First-principles data

crystal	case	functional	remark	O 1s BE shift (initial state only) vs. mean O BE of the defect-free film [eV]	O 1s binding energy shift without final-state effects, relative to the same atom in the absence of the defect [eV]
amorphous InGaZnO$_4$ generated with a cooling rate of 270 K/ps	O atom (bonded to 1 In, 1 Ga and 1 Zn; 2.72 Å from the defect) at interstitial H (charge -1; as a hydroxyl; nearest metals Zn at 2.3 Å, In at 2.5 Å, In at 2.6 Å, In at 2.7 Å and In at 2.9 Å)	r2SCAN meta-GGA	not checked against measurements; a learned potential made the glass; metals trap two of the electrons, and in HSE06 such forms are almost never as stable as charge +1; without the cell's charged background, about 0.2 eV higher per unit of positive charge; with the core hole its sign may differ	-0.14	-0.06